Computed values

compound & symmetry & case & functional & remark & WF [eV] \\
\hline
AlInSr3Si2 & Imm2, no. 44 & (010)-oriented surface, 9.5 Å film & r²SCAN+SOC & - & 3.2 \\
PtNb8 & I4/mmm, no. 139 & (100)-oriented surface, 9.7 Å film & PBEsol & - & 3.8 \\
LaMg3 & - & thin (0001)-oriented layer, about 8 Å thick, with Sc for the outermost La & SCAN+rVV10 & - & 3.8 \\
In6CuSb2 & P-62m, no. 189 & (10-10)-oriented surface, 13.6 Å film & PBEsol & - & 4.2 \\
Ra2Si & Fm-3m & (110) surface, 11.4 Å film & PBEsol & - & 2.4 \\
Sn2Lu & Cmcm, no. 63 & (001)-oriented surface, 10.6 Å film & r²SCAN+SOC & - & 4.0 \\
In4AuRh & P4/mmm, no. 123 & (101)-oriented surface, 3.7 Å film & HSEsol & doubtful & 4.0 \\
AlGaCu & P4/nmm, no. 129 & (100)-oriented surface, 22.4 Å film & r2SCAN & - & 4.6 \\
Cu6Pt & R-3m, no. 166 & (10-11)-oriented surface, 6.9 Å film & PBEsol & - & 4.5 \\
V5Co & Cmmm & (010) surface, 12.2 Å film & LDA & - & 4.6 \\
AuAg3In8 & Pm-3m & (111) surface, 11.4 Å film & HISS & doubtful & 4.1 \\
Pt2Co & I4/mmm, no. 139 & (110)-oriented surface, 7.6 Å film & HSE03 & - & 5.0 \\
Cu4BaAs2 & R-3m, no. 166 & (10-10)-oriented surface, 4.8 Å film & r2SCAN & - & 3.6 \\
PtRh2V3 & P4/mmm, no. 123 & (110)-oriented surface, 7.6 Å film & optB88-vdW & - & 4.9 \\
ScCl & R-3m & sheet, 3 layers & vdW-DF-C09 & - & 4.5 \\
CrPt5 & P4/mmm & (110) surface, 7.7 Å film & HSE06 & - & 5.2 \\
HfPdCuSi2 & I-4m2 & (100) surface, 7.5 Å film & r²SCAN+D3(BJ)-ATM+SOC & - & 4.3 \\
Fe4LuGe2 & - & thin (100)-oriented layer, about 10 Å thick, with Si for the outermost Ge & HSE06 & doubtful & 4.5 \\
TaSnTiS6 & Cm, no. 8 & isolated sheet, 2 layers & r²SCAN+D3(BJ) & - & 5.7 \\
LaRu2Sb2 & I4/mmm & (101) surface, 12.3 Å film & N12 & - & 4.2 \\
BiSn2Ga2 & P4/mbm, no. 127 & (100)-oriented surface, 8.5 Å film & HSE06 & - & 4.2 \\
BaSrZnAl & R3m & (11-20) surface, 8.9 Å film & r2SCAN & - & 2.8 \\
RhCoCu2Al6 & P3m1 & (11-20) surface, 6.1 Å film & vdW-DF & - & 4.4 \\
Nb7Ti & I4/mmm, no. 139 & (100)-oriented surface, 6.9 Å film & r2SCAN & - & 4.7 \\